First-principles data

Rh2Pb3 in P-3m1 by r2SCAN+rVV10 => formation energy -0.04 eV per atom
YBi2O4Br in P4/mmm by r²SCAN => magnetic moment 0.00 μB per atom
Si: the Si(001) surface with 4 O and 1 H added, structure ec4d06 by our DFT code (PBEsol) => energy from the start -7.04 eV
MgCdSe2 on In4PAs3 at +0.5% strain, cation first by our DFT code (PBE) (remark: positive if it keeps its carrier in the second material) => valence band offset 1.29 eV
Ba5Pd4As4 in Immm by GGA-PBEsol => formation energy -0.94 eV per atom
TlPb2BrCl6 in P2_1/c by r2SCAN+rVV10 => formation energy -1.16 eV per atom
strained Ru/Co3/Ir1/Cu3 heterostructure (ε = −1.5%) by GGA-PBEsol => strain energy of magnet and cap 1.72 J/m²
CaP2SO9 in P21 by r²SCAN => magnetic moment 0.00 μB per atom
Cd knocked out of GaSb at −2.2% strain by PBEsol Born-Oppenheimer dynamics => displacement threshold 5.79 eV
complex of a 4-fold coordinated vacancy with neighboring Zr and Sc atoms in Y2O3 for Δμ(O) = −2 eV by VASP (PBEsol, Makov-Payne) => depth of the first electron 2.10 eV, relaxation energy of the first electron 0.890 eV, correlation energy U 0.706 eV, binding energy -0.120 eV
ThAu2 in P6/mmm, (10-11) surface by r²SCAN => work function 3.54 eV
CN-terminated Si-face 3C-SiC(111) under −3% strain by VASP (PBE) => grafting energy 0.551 eV per site, ionisation potential 10.3 eV, electron affinity 9.19 eV
Ruddlesden–Popper Cs2SnI2Cl2, (112) surface by vdW-DF-cx => surface energy 0.21 J/m²
Pb6SiI14 in R-3 by rev-vdW-DF2 => magnetic moment 0.00 μB per atom
Th3O2N2Se in R-3m by HSE => calculated least direct gap 3.15 eV
GaP:C ([C] = 10^17.7 cm⁻³, growth temperature 1000 °C, anion share 0) by VASP (PBEsol with hybrid band edges) => log10 of the holes per cm³ 17.64, log10 of the compensating charge per cm³ 13.77, log10 of the solubility per cm³ 16.47, supersaturation 0.538 eV